formula & system & functional & remark & fraction of electron reflection that is interband \\
\hline
Mo-terminated A15 Mo3Al(110) with a flat, clean surface & cleavage plane chosen to leave the surface layer 0.87 Å above the adjacent (Al) layer, primitive (1×1) cell & r²SCAN & not checked against measurements & 0.35 \\
Al-terminated D513 Ni2Al3(10-10) with a flat, clean surface & smallest surface unit cell & r²SCAN & not checked against measurements & 0.51 \\
C54 TiSi2(001) with a flat, clean surface & primitive surface cell, with a the shortest axis and c the longest & r²SCAN & not checked against measurements; the bare face reconstructs in a wider cell & 0.12 \\
Rh/Si-terminated B20 RhSi(100) with a flat, clean surface & cut with its top layer 0.89 Å above the next (Rh/Si) layer, primitive surface cell & r²SCAN & not checked against measurements; leaves out conduction by topological surface states & 0.33 \\
TiSi(100)-Ti (FeB prototype), flat clean surface & cleavage plane chosen to leave the surface layer 0.86 Å above the adjacent (Si) layer, primitive (1×1) cell & r²SCAN & not checked against measurements & 0.23 \\
Cu-terminated C2/m-CuAl(100) surface, atomically flat and clean & cut with its top layer 0.14 Å above the next (Al) layer, primitive surface cell, cell with β = 125° & r²SCAN & not checked against measurements & 0.27 \\
hcp Ru(10-10) with an ordered adlayer of one O atom per primitive surface cell & cut with its top layer 0.78 Å above the next, primitive surface cell & r²SCAN & not checked against measurements; the layer's order was imposed; the layer has no moiré or disorder to scatter from & 0.50 \\
Al-terminated L12 Al3Sc(210) with a flat, clean surface & primitive surface cell & r²SCAN & not checked against measurements & 0.25 \\